First-principles data

tetragonal Al₂BaS₄ (space group I422), (100) slab, 15.3 Å film by HSEsol+SOC => computed min. direct gap 4.453 eV; vs measured: bulk Al2BaS4 (cubic, Pa-3): band gap = 4.1 eV